Simulation summary

We ran DFT (PBEsol) on a neutral Ba vacancy (site 2 of 2) in Ba3Ti2MnO9 [P-3m1] (30-atom cell, from the pure elements) and found that its ΔE_f is 8.38 eV.